[RPBE//rev-vdW-DF2] cyclo[C(CHCH)CHCHCHCH]* on Rh(100) (remark: the same calculation in rev-vdW-DF2 missed its lab check): formation energy relative to CH4(g) and H2(g) = 7.72 eV
[r²SCAN+rVV10//rev-vdW-DF2] Rh(CH2CHCH2)(CO) on Si-terminated MnP-type RhSi(011) (cell axes b < a < c) pre-covered with 6.3 Cl/nm², 1.58 nm² surface supercell (remark: the same calculation in rev-vdW-DF2 missed its lab check on clean surfaces): formation energy w.r.t. Rh(s) + CH4(g) + H2O(g) + H2(g) = 3.99 eV
[HISS] Ga-site vacancy close to the interface of Si3N4 on the polar Al0.25Ga0.75N faces, 3.9 Å into the Al0.25Ga0.75N from interface 2, the N face, (000-1), of Al0.25Ga0.75N against Si3N4, at a site bonded to 4 N, Fermi level at the VBM of Al0.25Ga0.75N, against α-Ga (remark: one site in one model; the defect moves or rebonds away from this site; a hybrid's energy for a metal is a doubtful reference; not checked against measurements): formation energy (q = +4) = 3.19 eV, formation energy (q = +3) = 3.86 eV, formation energy (q = +2) = 5.40 eV, formation energy (q = -2) = 12.19 eV
[r²SCAN+rVV10//rev-vdW-DF2] Ir(CH3C(O)CHC(CH2)O)(C2H4)2 adsorbate on the Ir(100) slab (remark: the same calculation in rev-vdW-DF2 missed its lab check; a bond is so stretched that an adsorbate may be little more than its pieces): formation energy w.r.t. Ir(s) + CH4(g) + H2O(g) + H2(g) = 7.13 eV